Computed values

Q: What does HSE06 give for Os on the Al site (Os_Al) in α-aluminum(III) oxide (charge +1, spin 1, about C1 symmetry, nucleus: Os with 6 O at 1.94 to 2.02 Å, part of the defect and with the most spin) (remark: transition-metal guests' couplings missed their lab check; not fully relaxed; the orbital term is left out, and may be large; the isotropic part lacks core polarization; in a test radical the isotropic part was over 25% off the all-electron value)?
A: The ¹⁸⁹Os hyperfine anisotropy (A∥ − A_iso)/2 is 45.0 MHz.